Calculated properties

When the surface reaction MoCl5* + Si* ⟶ MoCl4* + SiCl* on the Mo(321) slab is calculated with harmonic transition-state theory on optB88-vdW//rev-vdW-DF2 (remark: the same calculation in rev-vdW-DF2 missed its lab check on barriers; the barrier may be far too high, as the path may not begin at the reactant's lowest pose; only an estimate, as no saddle converged), the log10 of the forward rate constant in s⁻¹ at 200 °C, per site at unit coverages is -7.6, the log10 of the forward rate constant in s⁻¹ at 300 °C, per site at unit coverages is -3.9, the log10 of the forward rate constant in s⁻¹ at 400 °C, per site at unit coverages is -1.3 and the log10(k_rev/s⁻¹) at 300 °C, per site at unit coverages is -3.8.
When an O atom (bonded to 1 In and 2 Ga at 1.86 to 2.11 Å) in amorphous InGaZnO4 generated with a cooling rate of 3 K/ps (no defects, quench #7) is calculated with r2SCAN meta-GGA (remark: such values missed their lab check; a learned potential made the glass), the ¹⁷O quadrupole coupling constant (C_Q) is 5.81 MHz and the η (EFG) is 0.39.
We ran rev-vdW-DF2 on the band of the scissor of AsH2 bonded to Si (one mode per cell) at the reacting site after the step AsH3(g) → AsH2* + H* (at the two atoms of one dimer (bare Si and bare Si)) on silicon (001) (clean, 2x1 reconstruction) (slab model with a cell area of 2.4 nm²) (remark: the product may have lower forms) and found that its wave number (harmonic) is 939 cm-1.
We ran r²SCAN+rVV10 on single Ir atom on free-standing monolayer 1H-MoSe2 with a single Mo vacancy (relaxed adsorbed position, 80 atoms per periodic cell of the sheet) and found that its highest occupied molecular orbital (HOMO) energy with respect to the vacuum on the atom's side of the sheet is -5.04 eV and its LUMO energy relative to the vacuum level on the atom's side is -4.64 eV.
We ran ωB97M-V/SMD//B3LYP-D4 on H3PO4-mediated Si–O bond cleavage of SiF3-OH in water (3 additional explicit water molecules, 1 M etchant, associative mechanism) (remark: this method missed its lab check; the vibrations don't confirm a saddle) and found that its electronic energy change from the separated reactants to the first transition state (forming the Si-O bond) is -38.1 kJ/mol.
When a Zn atom (bonded to 4 O; 3.78 Å from the defect) at interstitial H (charge -1; as H on metal; nearest metals Zn at 1.7 Å, Zn at 1.8 Å, Zn at 2.6 Å, Zn at 3.3 Å and Zn at 3.3 Å) in amorphous Ga-Zn oxide (Ga:Zn = 1:5) is calculated with LAK on r²SCAN geometries (remark: such values missed their lab check; a learned potential made the glass; usually not the lowest form at this charge), the ⁶⁷Zn quadrupolar coupling constant C_Q is 22.2 MHz.
We ran r²SCAN+rVV10//PBE0-D3(BJ) on the gas-phase reaction Al(C2H5)2F → AlH(C2H5)F + C2H4 (remark: the same calculation in ωB97M-V missed its lab check) and found that its molar enthalpy of reaction at 298 K is 131.6 kJ/mol.
When erbium on the silicon site (Er_Si) in zinc-blende GeSi (ordered model, q = +1, Er relaxed off-site, without phonon–carrier scattering) is calculated with HSE06 (partly with r²SCAN force constants) + T-matrix and Boltzmann transport (remark: the same calculation in r2SCAN missed its lab check on dopants that give free carriers; rough, as its electronic state depends on the k-points; the real, disordered material conducts heat much less well), the critical defect concentration for a 10% drop in κL at 300 K is 5.7e+17 per cm³ and the critical defect concentration for a 50% drop in κL at 300 K is 1.2e+19 per cm³.
When the reaction BH3(g) → BH2* + H* (dissociative adsorption; BH2 goes to the Ge atom and H to the Si atom) at the two atoms of one dimer (bare Si and bare Ge) on clean 2×1 surface of pseudomorphic Si0.75Ge0.25(001) with the Si in-plane lattice parameter (in-plane strain −1.0%) (2.36 nm² simulation cell) is calculated with RPBE//r²SCAN+rVV10 (remark: r2SCAN+rVV10 missed its lab check on barriers; one random arrangement of the alloy; other bonds change too), the reverse reaction barrier is 0.10 eV.
When a W atom (bonded to 1 O at 2.27 Å and 10 W at 2.59 to 3.29 Å; in the electrode's outer plane) in a stack of monoclinic HfO2(010) between W(110) electrodes is calculated with r2SCAN meta-GGA (remark: one small model of the interface), the q_Bader(W) in the ground state is 0.02 e.
When Pca2₁ Hf0.5Zr0.5O2 with 6.25% Y on cation sites, compensated by vacancies on 1.56% of O sites ((111) film with εxx = εyy = -1% in the film plane, one Hf15Zr15Y2O63 SQS supercell, homogeneous reversal via space group Pbcm, O atoms traversing the cation planes) is calculated with DFT-LDA (remark: not checked against measurements), the transition-state energy for polarization switching, relative to the initial polar state is 142.3 meV per formula unit, the energy offset of the reversed-polarization state from the starting state, without dopant migration is 6.3 meV per formula unit and the half of the polarisation reversal 2P_s along the c-axis is 65.8 μC/cm².
When MoF3 [R-3c] is calculated with RPBE//rev-vdW-DF2 (remark: not checked against measurements; has imaginary modes; open d shells are described poorly without a U), the ΔHf(298 K) from Mo(s) and F2(g, 1 bar), harmonic approximation is -2.135 eV/atom.
When a freestanding 2.2-nm-thick (111)-oriented thin film of Co [Fm-3m, no. 225] (11-atomic-layer film with current flowing along [1-21] at 300 K) is calculated with RPBE on rescaled PBEsol geometries (remark: not checked against measurements), the Sharvin conductance per width GSh/W at a Fermi-level offset of -0.2 eV is 32.7 G₀/nm, the Sharvin conductance per width GSh/W at a Fermi-level offset of -0.1 eV is 33.2 G₀/nm, the Sharvin conductance per width GSh/W at a Fermi-level offset of +0.1 eV is 36.2 G₀/nm and the Sharvin conductance per width GSh/W at a Fermi-level offset of +0.2 eV is 37.9 G₀/nm.
We ran DFT-LDA on Pca2₁ Hf0.5Zr0.5O2 with 6.25% Sc on cation sites, compensated by vacancies on 1.56% of O sites ((001) film, equibiaxial strain -2%, one SQS realization (Hf15Zr15Sc2O63), lowest unconstrained path found for polarization switching in 32 f.u.) (remark: not checked against measurements; the path passes a structure below both polar states) and found that its transition-state energy for polarization switching, relative to the initial polar state is 30.6 meV per formula unit.
We ran HSE06 hybrid DFT on a nitrogen–vacancy defect pair (N_O–V_Ga) in β-Ga2O3 (charge -1, spin 1/2, on the Ga site with 4 O at a mean 1.84 Å and the O site with 3 Ga at a mean 1.87 Å, about C1 symmetry, nucleus: N with 1 O at 1.34 Å and 2 Ga at 1.93 to 2.12 Å, part of the defect and with the most spin) (remark: this charge is never the stable one) and found that its p-orbital spin population in the atom's PAW sphere is 0.442 electrons.
We ran CCSD(T)//ωB97X-D3(BJ) on the gas-phase dissociative electron attachment e⁻ + SnHMe → SnMe⁻ + H (remark: not checked against measurements) and found that its 0 K thermochemical limit for the reaction is 1.67 eV.
We ran RPBE on rescaled r²SCAN geometries on a free-standing 0.81 nm diameter [111] nanowire of Ir [Fm-3m] (24 atoms per repeat) (remark: functionals differ widely on its moments) and found that its max. site magnetic moment is 0.21 μB, its lowest signed atom-resolved magnetic moment (positive along the largest moment) is -0.20 μB and its net magnetic moment per 24-atom cell (sum of atomic moments) is 0.03 μB.
When an O atom (bonded to 3 In and 1 Ga at 2.00 to 2.26 Å) in a-InGaZnO (In:Ga:Zn = 2:3:1) (no defects, quench #1) is calculated with HSE06 on r²SCAN geometries (remark: such values missed their lab check; a learned potential made the glass), the ¹⁷O quadrupole coupling constant (C_Q) is -3.87 MHz.
When the reaction Mo(CO)6 → Mo(CO)5* + CO at a full inhibitor layer of CF3COOH (bound by CF3COOH + OH* → C2O2F3* + H2O; 3.4 per nm²), less one molecule per cell, on non-crystalline SiO2 with 4.1 surface OH groups per square nanometer (10 Pa gas pressure, 1.45 nm² cell) is calculated with transition-state theory on rev-vdW-DF2//r²SCAN+rVV10 (remark: not checked against measurements; one patch of a glass that a learned potential made; the slab has a lower form; with estimated vibrations), the log10(r_net / s⁻¹) per site at 150 °C, competing reactions neglected is -12.7, the log10(r_net / s⁻¹) per site at 250 °C, competing reactions neglected is -10.3 and the log10(r_net / s⁻¹) per site at 350 °C, competing reactions neglected is -8.7.
When a vanadium substitutional in Ge is calculated with r2SCAN meta-GGA, the number of unpaired spins in charge state -1 is 2 and the m_loc(V), q = -1, PAW-sphere projection is 1.96 μB.
We ran r²SCAN ΔSCF on r²SCAN+rVV10 geometries on a C atom (bonded to 2 H, C and Al; C-C 1.54 Å, C-Al 1.98 Å) of intact adsorbed AlEt3 on pristine (-111) facet of m-HfO2 (areal coverage of 0.76 per square nanometer) (remark: its lab check passed, but had no case like this) and found that its C 1s BE (vs. E_vac of the adsorbate-free surface, one-point calibration to experiment) is 288.12 eV.
When adsorbed CH3CHC on Si-terminated C54-TiSi2(111) is calculated with rev-vdW-DF2, the adsorbate net charge from Bader charge analysis is -1.56 e, the work function change upon adsorption at one adsorbate per 1.36 nm² is -0.31 eV and the highest harmonic vibrational frequency of the adsorbate is 3015 cm-1.
When a Zn atom (bonded to 4 O and 1 H; to 4 O without the defect; 1.83 Å from the defect) at interstitial H (charge -1; as H on metal; nearest metals Zn at 1.7 Å, Zn at 1.8 Å, Ga at 2.2 Å, Zn at 2.9 Å and Zn at 3.1 Å) in a-InGaZnO (In:Ga:Zn = 1:1:2) is calculated with HSE06 on r²SCAN geometries (remark: such values missed their lab check; a learned potential made the glass; usually not the lowest form at this charge; includes a lasting rearrangement of the glass), the ⁶⁷Zn quadrupolar coupling constant C_Q is 27.2 MHz.
When the gas-phase reaction TiCpH3 → TiCpH2 + H is calculated with a collision-limit estimate on ωB97M(2)//PBE0-D3(BJ) (remark: not checked against measurements), the maximum possible log10 k∞ at 200 °C, k∞ in s⁻¹ is -8.2, the maximum possible log10 k∞ at 300 °C, k∞ in s⁻¹ is -3.7 and the maximum possible log10 k∞ at 400 °C, k∞ in s⁻¹ is -0.4.